Computed values

(111)-oriented polar orthorhombic HfO$_{2}$ (space group Pca2_1) between short-circuited (0001)-oriented ruthenium electrodes, 6 cation planes thick, hcp Ru strained to fit the film, abrupt single-domain model, polarization counted from cubic fluorite, with 1 O added for each outermost cation at its top interface, polarized away from the top interface; LDA on r²SCAN+rVV10 geometries (remark: not checked against measurements; includes any change in the interface's reconstruction); energy change from the stoichiometric interface (relative to O2 at 0 K, uncorrected): -2.62 eV per O added